| compound | case | functional | remark | result |
|---|---|---|---|---|
| Si₃Ge:B (P-4m2, 12.5% of Ge sites, [B] = 1.5×10²¹ cm⁻³) | ordered alloy, periodically repeated neutral dopants, lattice constants fixed at the undoped r2SCAN values, no SOC | TASK on r2SCAN geometries | the same calculation in HSE06 missed its lab check | computed hole-induced band gap change in the pristine host (jellium model, equal carrier density) 0.034 eV; hole optical effective mass (undoped host, same hole concentration, jellium background) 0.345 mₑ; bare plasma energy of the undoped host with the same number of holes in jellium 2.45 eV |
| 2H-MoS2 (P63/mmc) with Ta on 12.5% of the Mo sites (2.3×10²¹ cm⁻³) | bulk layered crystal, periodic array of neutral dopants, at the undoped r2SCAN+rVV10 lattice, no spin-orbit coupling | TASK on r2SCAN+rVV10 geometries | the same calculation in HSE06 missed its lab check; the band edge that is followed isn't the host's outermost in this method | computed hole-induced band gap change in the pristine host (jellium model, equal carrier density) 0.017 eV |
| SiGe (F-43m) at 6.25% In occupancy of the Ge site (1.5×10²¹ In atoms per cm³) | ordered alloy, periodically repeated neutral dopants, lattice constants fixed at the undoped r2SCAN values, no SOC | HSE06 on r2SCAN geometries | this method missed its lab check | computed hole-induced band gap change in the pristine host (jellium model, equal carrier density) 0.002 eV; hole optical effective mass (undoped host, same hole concentration, jellium background) 0.348 mₑ; bare plasma energy of the undoped host with the same number of holes in jellium 2.41 eV |
| SnO₂ (tetragonal, P42/mnm) with 6.25% Sb occupancy of the Sn site (1.7×10²¹ cm⁻³) | without spin-orbit coupling, periodic arrangement of neutral dopant atoms, undoped bulk r2SCAN cell dimensions | HSE06 on r2SCAN geometries | this method missed its lab check | computed carrier-induced bandgap shift at matched electron density (undoped host, uniform neutralising background) -0.156 eV; absorption-edge blueshift for the pristine host with as many added electrons and a uniform compensating background 1.752 eV; optical effective mass m*_opt of the dopant-free host with as many extra electrons and a uniform neutralizing background 0.418 mₑ; Drude plasma frequency of the pristine host with the same electron concentration and a uniform compensating background 2.38 eV |
| 2H-WS₂ (space group P63/mmc) with As replacing 1% of the S atoms (3.7×10²⁰ cm⁻³) | bulk layered compound, periodic impurities in the neutral charge state, lattice vectors from r2SCAN+rVV10 before doping, SOC off | TASK on r2SCAN+rVV10 geometries | the same calculation in HSE06 missed its lab check | computed hole-induced band gap change in the pristine host (jellium model, equal carrier density) 0.003 eV; hole optical effective mass (undoped host, same hole concentration, jellium background) 0.686 mₑ; bare plasma energy of the undoped host with the same number of holes in jellium 0.859 eV |
| InGaZnO₄ (space group R3m) doped with 1.4×10²¹ cm⁻³ W on 11.1% of the Zn sites | Ga/Zn layer-ordered crystal, periodic neutral dopants on Cs sites, pristine r2SCAN cell, no SOC | HSE06 on r2SCAN geometries | this method missed its lab check | computed carrier-induced bandgap shift at matched electron density (undoped host, uniform neutralising background) -0.200 eV; absorption-edge blueshift for the pristine host with as many added electrons and a uniform compensating background 1.808 eV; optical effective mass m*_opt of the dopant-free host with as many extra electrons and a uniform neutralizing background 0.593 mₑ; Drude plasma frequency of the pristine host with the same electron concentration and a uniform compensating background 2.52 eV |
| 4H-SiC (space group P6₃mc) in which N replaces 6.25% of the C atoms (3.0×10²¹ cm⁻³) | neutral impurity under periodic boundary conditions, cubic-like (k) site surrounded by 4 Si, site-symmetry group 3m, cell held at the undoped r2SCAN lattice, without spin-orbit coupling | TASK on r2SCAN geometries | the same calculation in HSE06 missed its lab check; another form is close in energy, and other methods may prefer it | computed carrier-induced bandgap shift at matched electron density (undoped host, uniform neutralising background) -0.077 eV; optical effective mass m*_opt of the dopant-free host with as many extra electrons and a uniform neutralizing background 0.489 mₑ; Drude plasma frequency of the pristine host with the same electron concentration and a uniform compensating background 2.92 eV |
| Si₃Ge (P-4m2) with a substitutional Sb concentration of 3.8×10²⁰/cm³ (3.12% of Ge lattice sites) | ordered alloy, periodically repeated neutral dopants, lattice constants fixed at the undoped r2SCAN values, no SOC | r2SCAN | the same calculation in HSE06 missed its lab check | computed carrier-induced bandgap shift at matched electron density (undoped host, uniform neutralising background) 0.000 eV |
| 3C-SiC (F-43m) containing 3.0×10²¹ cm⁻³ of substitutional Ga_Si (6.25% of the Si sublattice) | without spin-orbit coupling, periodic arrangement of neutral dopant atoms, undoped bulk r2SCAN cell dimensions | r2SCAN | the same calculation in HSE06 missed its lab check | computed hole-induced band gap change in the pristine host (jellium model, equal carrier density) 0.077 eV; hole optical effective mass (undoped host, same hole concentration, jellium background) 0.740 mₑ; bare plasma energy of the undoped host with the same number of holes in jellium 2.37 eV |
| bismuth-doped germanium (Fd-3m) with a substitutional dopant concentration of 2.0×10²⁰ cm⁻³ (0.463 at.%) | periodic charge-neutral doping, pristine r2SCAN lattice constants, SOC not included, using the L-valley conduction band edge | TASK on r2SCAN geometries | the same calculation in HSE06 missed its lab check; the band edge that is followed isn't the host's outermost in this method | computed carrier-induced bandgap shift at matched electron density (undoped host, uniform neutralising background) -0.004 eV |
| 2H-WS₂ (space group P63/mmc) with N replacing 1.56% of the S atoms (5.7×10²⁰ cm⁻³) | bulk layered compound, periodic impurities in the neutral charge state, lattice vectors from r2SCAN+rVV10 before doping, SOC off | r2SCAN on r2SCAN+rVV10 geometries | the same calculation in HSE06 missed its lab check | computed hole-induced band gap change in the pristine host (jellium model, equal carrier density) 0.007 eV; hole optical effective mass (undoped host, same hole concentration, jellium background) 0.767 mₑ; bare plasma energy of the undoped host with the same number of holes in jellium 1.02 eV |
| phosphorus-doped germanium (Fd-3m) with a substitutional dopant concentration of 3.4×10²⁰ cm⁻³ (0.781 at.%) | periodic charge-neutral doping, pristine r2SCAN lattice constants, SOC not included, using the L-valley conduction band edge | LAK on r2SCAN geometries | the same calculation in HSE06 missed its lab check | computed carrier-induced bandgap shift at matched electron density (undoped host, uniform neutralising background) -0.004 eV |